Computed values

NiAs-type ScTe was studied in LDA, where its spin-fluctuation repulsion parameter μₛ equals 0.20.